First-principles data

Zr6SnSi in Pm-3 by LDA -> average DOS within approximately ±0.4 eV of the Fermi level 1.213 states/eV per atom, enthalpy of mixing ΔH_mix from the Pm-3n end members Zr3Si and Zr3Sn 14.86 meV per atom, highest Γ-point phonon frequency of the simulation cell 232.3 1/cm